Simulation summary

| Formula | Symmetry | Theory | Density of states within about 0.2 eV of the Fermi level [states/eV per atom] |
|---|---|---|---|
| V-Pt compound VPt4 | I4/m | AM05 | 1.251 |